compound  symmetry  method  calculated band gap including spin-orbit coupling [eV]  mass density [g/cc]  signed distance to the hull of all other phases (positive above) [meV/atom]
O40SeSr16W7  No. 6  r²SCANh  4.04  6.55  25